| crystal | system | method | remark | result |
|---|---|---|---|---|
| pristine Mo(110) | tricarbonyl(cycloheptatriene)molybdenum adsorbed on a full inhibitor layer of butylphosphonic acid (bound by BuPO3H2 → PC4H10O3* + ½ H2; 5.9 per nm²), less one molecule per cell,, 1.54 nm² cell | r2SCAN+rVV10 | the reference layer relaxed to a lower form | minimum molecule–inhibitor H–H distance 2.10 Å; height of the precursor Mo atom above the topmost heavy atom of the undisturbed layer 3.1 Å; net charge of the adsorbed molecule by Bader charge analysis -0.18 e |
| bare W(110) | bis(cyclopentadienyl)dihydridomolybdenum adsorbed on a full inhibitor layer of bis(dimethylamino)dimethylsilane (bound by SiMe2(NMe2)2 → SiC4H12N* + C2H6N*; 1.3 per nm²), 1.48 nm² cell | r2SCAN+rVV10 | - | minimum molecule–inhibitor H–H distance 2.14 Å; height of the precursor Mo atom above the topmost heavy atom of the undisturbed layer 2.9 Å; net charge of the adsorbed molecule by Bader charge analysis -0.01 e |
| pristine Ru(0001) | tricarbonyl(1,3-cyclohexadiene)ruthenium adsorbed on a full inhibitor layer of butanethiol (bound by BuSH → C4H9S* + ½ H2; 5.7 per nm²), less one molecule per cell,, 1.57 nm² cell | r2SCAN+rVV10 | - | minimum molecule–inhibitor H–H distance 2.27 Å; height of the precursor Ru atom above the topmost heavy atom of the undisturbed layer 1.7 Å; net charge of the adsorbed molecule by Bader charge analysis -0.01 e |
| bare C54 TiSi$_{2}$(001) surface | tetrakis(dimethylamido)hafnium adsorbed on a full inhibitor layer of butanal (bound by butanal → C4H7O* + H*; 3.8 per nm²), less one molecule per cell,, 1.57 nm² cell | r2SCAN+rVV10 | the inhibitors move aside, over an unknown barrier; the slab has a lower form | minimum molecule–inhibitor H–H distance 2.19 Å; height of the precursor Hf atom above the topmost heavy atom of the undisturbed layer 1.4 Å; net charge of the adsorbed molecule by Bader charge analysis 0.00 e |